1. isolated neutral Lu–Ta diatomic system, unrestricted formalism, lowest electronic state obtained: scalar-relativistic r2SCAN (remark: spin-contaminated, so the true ground state's may differ) net number of unpaired spins at a separation of 0.4 Å 0.00, net number of unpaired spins at a separation of 0.45 Å 0.00, net number of unpaired spins at a separation of 0.6 Å 0.00, net number of unpaired spins at a separation of 1.4 Å 0.00, net number of unpaired spins at a separation of 1.5 Å 0.00, net number of unpaired spins at a separation of 1.6 Å 0.00